a-InGaZnO4, Zn atom (bonded to 4 O; 3.85 Å from the defect) at interstitial H (charge +1; as a hydroxyl; nearest metals Zn at 2.3 Å, Ga at 2.5 Å, Zn at 2.6 Å, Ga at 2.7 Å and Zn at 3.4 Å) by LAK on r²SCAN geometries (remark: such values missed their lab check; a learned potential made the glass) => QCC C_Q for Zn-67 17.4 MHz
amorphous indium gallium zinc oxide with an atomic ratio of In:Ga:Zn = 1:1:2, Zn atom (bonded to 4 O at 1.93 to 2.04 Å), defect-free, quenched sample 2 by r²SCAN with semicore states (remark: such values missed their lab check; a learned potential made the glass) => QCC C_Q for Zn-67 22.5 MHz